First-principles data

In3AlP3As [Cm]; MACE-MPA-0 (machine-learned potential); lowest zone-center optical phonon frequency (negative if imaginary): 56.77 1/cm
BeZn5SSe5 [Pm]; DFT (r2SCAN); shortest Be nearest-neighbour distance: 2.165 Å; maximum first-shell bond length around beryllium: 2.341 Å
CsKH2O2 [P1]; DFT (r2SCAN); atomic volume: 16.8 Å3/atom
Hf5VPd4 [Cmmm]; DFT (r2SCAN); avg. distance from Hf to its 8 NNs: 2.903 Å